{"compound": "In2Ga3N5", "space_group": "I-4m2", "method": "r²SCAN", "crystal density [g/cm^3]": 6.527, "mean NN distance [angstrom]": 2.002, "lattice parameter a [angstrom]": 3.307, "c [angstrom]": 23.68, "mean distance d_avg of the 4 nearest atoms from the N site [angstrom]": 2.037}